formula, space group, system, theory, remark, result
Mn2AlGa5, "C222, no. 21", -, r2SCAN, -, volume 15.2 Å³ per atom
Mn2CoIn, "F-43m, no. 216", "neutral vacancy on the manganese sublattice (VMn) (next to 4 Co and 4 Mn), 32-atom supercell", AM05, doubtful, density of states within about 0.4 eV of the Fermi level 0.780 states/eV per atom; spin polarisation near the Fermi level 16.65 %; net spin moment of the cell 8.809 μB; largest spin moment on one atom 3.093 μB
Zr2Ru2IrRh3, Fmmm, -, r2SCAN, -, mean distance from Rh to its 12 nearest neighbours 2.786 Å
Sn2F3Cl, P213, "neutral Cl vacancy, 24-atom cell", r2SCAN, -, calculated widest gap near the Fermi level 2.755 eV; calculated gap between filled and empty levels 0.229 eV
Cu8TiPt2, "Cm, no. 8", -, EAM (force field), -, shear modulus (Hill average) 41.39 GPa; Young's modulus (Hill average) 112.4 GPa; highest zone-centre vibration of the computed cell 318.4 cm⁻¹; energy of mixing from Cu8Ti3 and Cu8Pt3 in the C2/m structure 13.39 meV/atom; Poisson's ratio (Hill average) 0.358; longitudinal speed of sound in a polycrystal 4.008 km/s
(001) Au6Ag5Cu surface, "Immm, no. 71", 6.1 Å thick film, SG4, -, work function 4.59 eV
(11-20) MgCd3STe3 surface, "R3m, no. 160", 6.7 Å thick film, HISS, -, calculated smallest direct gap 2.834 eV
HfRh3Ge2, "P6_3/mmc, no. 194", -, PET-MAD-S 1.6 (machine-learned potential), -, elastic constant C44 72.62 GPa; Poisson's ratio (Hill average) 0.333; longitudinal speed of sound in a polycrystal 4.858 km/s; transverse speed of sound in a polycrystal 2.429 km/s; elastic Debye temperature 327.8 K
(11-20) CoNiSn4 surface, "R-3m, no. 166", 4.3 Å thick film, LDA, -, work function 4.59 eV
wolframite-type MgWO4, P2/c, "Ti substituting for W, 1 in 8", r²SCAN+D3(BJ), doubtful: it includes the strain energy of another functional's geometry, substitution energy 2.19 eV
Rh3Ni2CuAl6, C2/m, "(001) surface, 12.4 Å film", MACE-MPA-0 (machine-learned potential), -, surface energy 1.53 J/m²
(110) Co2PtCu2 surface, "Immm, no. 71", 6.3 Å thick film, r2SCAN, -, mean distance to the nearest neighbour 2.481 Å; distance between the film's outermost nuclei 4.350 Å; shortest distance between two atoms 2.427 Å
Ba2NiF6, -, "(0001) film, slab thickness of about 9 Å, indexed in the ordered cell, Ba atoms nearest the surface replaced with Ca", PBEsol, -, magnetic moment 0.22 μB per atom
ZnIn4Ga5, "P1, no. 1", -, HISS, -, density of states within about 0.4 eV of the Fermi level 0.333 states/eV per atom
ZrSHBr, -, "neutral vacancy on the zirconium sublattice (VZr) in a sheet, 48-atom supercell", PBEsol, -, net spin moment of the cell 2 μB; largest spin moment on one atom 0.103 μB
CaMg2Au2, "I4/mmm, no. 139", -, rSCAN, -, density of states within about 0.4 eV of the Fermi level 0.415 states/eV per atom